Relaxed structures from a DFT study of Sn at the coincidence interface of Ir(111) with Ti-terminated TiN(111)

They can include metastable forms and reference structures, such as a clean host or a free molecule. Learned potentials proposed many of the starting structures, and made any amorphous part.

A slab (Ir96N39SnTi52, net moment 6.6 μB), relaxed in r2SCAN with the first 42 atoms held:
188
Lattice="10.8748 0 0 -5.4374 9.4178 0 0 0 33.45" pbc="T T F"
N 9.21 0.513 12.511
N 1.273 1.18 12.511
N 4.221 1.892 12.548
N 7.12 2.71 12.548
N -0.82 3.412 12.482
N 2.065 4.091 12.491
N 4.962 4.812 12.548
N -2.931 5.579 12.491
N -0.003 6.277 12.458
N 2.887 7.002 12.482
N 5.82 7.72 12.511
N -2.076 8.417 12.482
N 0.857 9.162 12.491
Ti 2.953 0.66 13.664
Ti 5.983 1.402 13.664
Ti 8.821 2.228 13.664
Ti 0.802 2.857 13.676
Ti 3.657 3.531 13.664
Ti 6.663 4.481 13.664
Ti -1.256 5.127 13.667
Ti 1.619 5.767 13.667
Ti 4.529 6.525 13.664
Ti -3.367 7.29 13.676
Ti -0.372 7.937 13.667
Ti 2.556 8.684 13.676
Ti 5.435 9.417 13.651
Ir -0.034 1.551 15.805
Ir -1.351 3.859 15.848
Ir -0.003 6.277 15.814
Ir 2.764 6.319 15.848
Ir 4.106 8.614 15.805
Ir -4.081 8.667 15.805
Ir -1.423 8.653 15.848
Ir 8.103 1.493 15.865
Ir 2.675 1.649 15.865
Ir 1.406 3.979 15.853
Ir -2.698 6.206 15.853
Ir 5.525 6.271 15.865
Ir 1.283 8.647 15.853
Ir 5.364 1.596 15.988
Ir 6.804 3.847 15.988
Ir 4.135 3.97 15.988
Sn -3.759 8.936 4.237
Ti 2.907 0.708 6.532
Ti 5.852 1.458 6.504
Ti 8.771 2.167 6.499
Ti 0.838 2.881 6.491
Ti 3.765 3.616 6.503
Ti 6.695 4.339 6.505
Ti -1.265 5.066 6.496
Ti 1.672 5.795 6.492
Ti 4.61 6.529 6.491
Ti -3.357 7.266 6.529
Ti -0.439 7.974 6.49
Ti 2.509 8.698 6.496
Ti -5.417 9.409 6.527
N 4.608 0.24 7.612
N 7.523 0.969 7.613
N -0.423 1.698 7.606
N 2.508 2.419 7.613
N 5.436 3.14 7.618
N 8.362 3.859 7.614
N 0.416 4.582 7.596
N 3.347 5.31 7.601
N 6.262 6.026 7.611
N -1.67 6.757 7.608
N 1.25 7.488 7.595
N 4.172 8.204 7.608
N -3.768 8.93 7.678
Ti 9.201 0.484 8.817
Ti 1.251 1.216 8.831
Ti 4.183 1.928 8.829
Ti 7.106 2.659 8.827
Ti -0.841 3.382 8.814
Ti 2.087 4.1 8.81
Ti 5.011 4.825 8.824
Ti -2.935 5.559 8.818
Ti -0.001 6.277 8.803
Ti 2.924 6.997 8.811
Ti 5.841 7.715 8.831
Ti -2.079 8.45 8.833
Ti 0.84 9.174 8.812
N 10.869 0 10.068
N 2.932 0.718 10.071
N 5.857 1.451 10.074
N 8.784 2.181 10.065
N 0.84 2.897 10.061
N 3.762 3.616 10.074
N 6.682 4.346 10.074
N -1.257 5.071 10.052
N 1.67 5.793 10.052
N 4.585 6.514 10.067
N -3.356 7.235 10.064
N -0.416 7.966 10.055
N 2.506 8.698 10.057
Ti 4.615 0.235 11.32
Ti 7.543 0.977 11.309
Ti -0.411 1.696 11.298
Ti 2.511 2.393 11.313
Ti 5.434 3.138 11.349
Ti 8.361 3.878 11.316
Ti 0.424 4.585 11.306
Ti 3.329 5.303 11.314
Ti 6.251 6.041 11.314
Ti -1.68 6.751 11.31
Ti 1.248 7.491 11.306
Ti 4.166 8.218 11.297
Ti -3.768 8.919 11.297
Ir 1.344 0.803 18.115
Ir 9.502 0.763 18.116
Ir 0.006 3.152 18.119
Ir -1.343 5.479 18.135
Ir 1.357 5.517 18.135
Ir -2.714 7.833 18.119
Ir -0.025 7.837 18.136
Ir 2.699 7.848 18.119
Ir 5.457 7.848 18.115
Ir 4.033 0.782 18.155
Ir 6.756 0.759 18.152
Ir 5.434 3.138 18.193
Ir 8.176 3.103 18.156
Ir 2.713 3.183 18.151
Ir 4.094 5.53 18.155
Ir 6.833 5.472 18.151
Ir 8.152 0 20.343
Ir -1.349 2.341 20.345
Ir 1.36 2.354 20.343
Ir 0.008 4.705 20.344
Ir -1.369 7.055 20.344
Ir 1.354 7.072 20.345
Ir 4.08 7.079 20.345
Ir 6.795 7.06 20.343
Ir -2.737 9.412 20.345
Ir 5.435 9.416 20.334
Ir 6.797 2.344 20.364
Ir 4.067 2.356 20.364
Ir -2.708 4.693 20.354
Ir 2.723 4.726 20.354
Ir 5.443 4.714 20.364
Ir -0.021 9.413 20.354
Ir -0.001 1.566 22.577
Ir 2.713 1.565 22.578
Ir 5.435 1.566 22.578
Ir 8.158 1.566 22.578
Ir -1.359 3.921 22.571
Ir 1.357 3.922 22.57
Ir 4.074 3.924 22.578
Ir 6.797 3.923 22.578
Ir -2.721 6.278 22.57
Ir -0.002 6.277 22.564
Ir 2.717 6.28 22.571
Ir 5.435 6.282 22.578
Ir -4.083 8.632 22.577
Ir -1.365 8.63 22.571
Ir 1.358 8.632 22.57
Ir 4.077 8.634 22.577
Ir 1.357 0.782 24.786
Ir 4.075 0.782 24.783
Ir 6.795 0.782 24.783
Ir 9.515 0.783 24.787
Ir 0 3.138 24.782
Ir 2.716 3.139 24.782
Ir 5.436 3.138 24.784
Ir 8.157 3.137 24.783
Ir -1.359 5.491 24.78
Ir 1.357 5.494 24.779
Ir 4.076 5.495 24.783
Ir 6.796 5.493 24.782
Ir -2.721 7.845 24.782
Ir -0.004 7.846 24.779
Ir 2.715 7.848 24.783
Ir 5.435 7.848 24.787
Ir 8.154 0.001 26.956
Ir -1.359 2.353 26.956
Ir 1.361 2.352 26.956
Ir 4.077 2.352 26.954
Ir 6.795 2.353 26.954
Ir 0.001 4.707 26.952
Ir 2.718 4.708 26.953
Ir 5.436 4.707 26.954
Ir 8.156 4.706 26.953
Ir -1.361 7.06 26.952
Ir 1.358 7.063 26.952
Ir 4.076 7.063 26.956
Ir 6.794 7.06 26.956
Ir -2.72 9.415 26.956
Ir -0.003 9.416 26.953
Ir 5.436 9.416 26.958

A slab (Ir96N39SnTi52, net moment 6.7 μB), relaxed in r2SCAN with the first 42 atoms held:
188
Lattice="10.8748 0 0 -5.4374 9.4178 0 0 0 33.45" pbc="T T F"
N 9.21 0.513 12.511
N 1.273 1.18 12.511
N 4.221 1.892 12.548
N 7.12 2.71 12.548
N -0.82 3.412 12.482
N 2.065 4.091 12.491
N 4.962 4.812 12.548
N -2.931 5.579 12.491
N -0.003 6.277 12.458
N 2.887 7.002 12.482
N 5.82 7.72 12.511
N -2.076 8.417 12.482
N 0.857 9.162 12.491
Ti 2.953 0.66 13.664
Ti 5.983 1.402 13.664
Ti 8.821 2.228 13.664
Ti 0.802 2.857 13.676
Ti 3.657 3.531 13.664
Ti 6.663 4.481 13.664
Ti -1.256 5.127 13.667
Ti 1.619 5.767 13.667
Ti 4.529 6.525 13.664
Ti -3.367 7.29 13.676
Ti -0.372 7.937 13.667
Ti 2.556 8.684 13.676
Ti 5.435 9.417 13.651
Ir -0.034 1.551 15.805
Ir -1.351 3.859 15.848
Ir -0.003 6.277 15.814
Ir 2.764 6.319 15.848
Ir 4.106 8.614 15.805
Ir -4.081 8.667 15.805
Ir -1.423 8.653 15.848
Ir 8.103 1.493 15.865
Ir 2.675 1.649 15.865
Ir 1.406 3.979 15.853
Ir -2.698 6.206 15.853
Ir 5.525 6.271 15.865
Ir 1.283 8.647 15.853
Ir 5.364 1.596 15.988
Ir 6.804 3.847 15.988
Ir 4.135 3.97 15.988
Sn 7.507 0.961 4.24
Ti 10.857 0.003 6.487
Ti 2.927 0.731 6.497
Ti 5.873 1.444 6.537
Ti 8.76 2.154 6.53
Ti 0.834 2.905 6.498
Ti 3.754 3.616 6.505
Ti 6.692 4.331 6.496
Ti -1.256 5.064 6.496
Ti 1.68 5.791 6.499
Ti 4.593 6.517 6.497
Ti -3.351 7.242 6.491
Ti -0.412 7.98 6.491
Ti 2.502 8.716 6.53
N 4.593 0.235 7.613
N -0.411 1.689 7.605
N 2.506 2.412 7.614
N 5.431 3.147 7.615
N 8.359 3.87 7.612
N 0.418 4.588 7.609
N 3.345 5.307 7.614
N 6.266 6.031 7.6
N -1.675 6.761 7.595
N 1.247 7.479 7.607
N 4.186 8.208 7.608
N -3.769 8.933 7.594
N 7.526 0.969 7.683
Ti 9.212 0.482 8.831
Ti 1.255 1.202 8.811
Ti 4.186 1.929 8.83
Ti 7.102 2.672 8.843
Ti -0.844 3.38 8.819
Ti 2.087 4.099 8.816
Ti 5.015 4.826 8.823
Ti -2.935 5.558 8.809
Ti -0.005 6.278 8.806
Ti 2.925 7 8.819
Ti 5.851 7.724 8.809
Ti -2.092 8.451 8.811
Ti 0.831 9.168 8.831
N 2.929 0.714 10.064
N 5.853 1.454 10.08
N 8.786 2.181 10.071
N 0.842 2.891 10.058
N 3.763 3.617 10.075
N 6.683 4.351 10.077
N -1.26 5.071 10.052
N 1.669 5.793 10.053
N 4.591 6.519 10.064
N -3.356 7.239 10.057
N -0.425 7.965 10.055
N 2.507 8.697 10.065
N -5.435 9.414 10.064
Ti 4.611 0.234 11.319
Ti 7.543 0.978 11.313
Ti -0.407 1.697 11.298
Ti 2.509 2.391 11.309
Ti 8.362 3.88 11.319
Ti 0.423 4.586 11.307
Ti 3.33 5.302 11.316
Ti 6.252 6.043 11.308
Ti -1.68 6.755 11.306
Ti 1.25 7.489 11.311
Ti 4.168 8.215 11.298
Ti -3.769 8.919 11.293
Ti 5.432 3.138 11.354
Ir 1.344 0.803 18.115
Ir 9.502 0.763 18.115
Ir 0.006 3.152 18.119
Ir -1.343 5.479 18.135
Ir 1.357 5.517 18.135
Ir -2.714 7.833 18.119
Ir -0.025 7.837 18.136
Ir 2.699 7.848 18.119
Ir 5.457 7.848 18.115
Ir 4.033 0.783 18.155
Ir 6.756 0.759 18.152
Ir 5.434 3.138 18.193
Ir 8.176 3.103 18.156
Ir 2.713 3.184 18.151
Ir 4.094 5.53 18.155
Ir 6.833 5.472 18.151
Ir 8.152 0 20.343
Ir -1.349 2.341 20.345
Ir 1.36 2.354 20.343
Ir 0.008 4.705 20.345
Ir -1.369 7.055 20.344
Ir 1.355 7.072 20.345
Ir 4.08 7.079 20.345
Ir 6.795 7.06 20.343
Ir -2.737 9.412 20.345
Ir 5.435 9.417 20.334
Ir 6.797 2.344 20.364
Ir 4.067 2.356 20.364
Ir -2.708 4.693 20.354
Ir 2.723 4.726 20.354
Ir 5.442 4.714 20.364
Ir -0.021 9.413 20.354
Ir -0.001 1.566 22.577
Ir 2.713 1.566 22.578
Ir 5.435 1.566 22.578
Ir 8.159 1.566 22.578
Ir -1.359 3.921 22.571
Ir 1.357 3.922 22.57
Ir 4.074 3.925 22.578
Ir 6.797 3.923 22.578
Ir -2.721 6.278 22.57
Ir -0.002 6.277 22.564
Ir 2.717 6.281 22.571
Ir 5.435 6.282 22.578
Ir -4.083 8.632 22.577
Ir -1.365 8.631 22.571
Ir 1.358 8.632 22.57
Ir 4.077 8.634 22.577
Ir 1.357 0.783 24.786
Ir 4.075 0.782 24.783
Ir 6.795 0.783 24.783
Ir 9.515 0.783 24.787
Ir 0 3.138 24.783
Ir 2.717 3.139 24.782
Ir 5.436 3.138 24.784
Ir 8.157 3.137 24.783
Ir -1.359 5.491 24.78
Ir 1.357 5.495 24.779
Ir 4.076 5.495 24.783
Ir 6.796 5.493 24.782
Ir -2.721 7.845 24.782
Ir -0.004 7.846 24.779
Ir 2.715 7.849 24.783
Ir 5.435 7.848 24.787
Ir 8.154 0.001 26.956
Ir -1.359 2.354 26.956
Ir 1.361 2.353 26.956
Ir 4.077 2.353 26.954
Ir 6.796 2.353 26.954
Ir 0.001 4.707 26.952
Ir 2.718 4.708 26.953
Ir 5.436 4.707 26.954
Ir 8.156 4.706 26.953
Ir -1.361 7.06 26.952
Ir 1.358 7.063 26.952
Ir 4.076 7.063 26.955
Ir 6.794 7.06 26.955
Ir -2.72 9.415 26.956
Ir -0.002 9.417 26.953
Ir 5.436 9.417 26.958
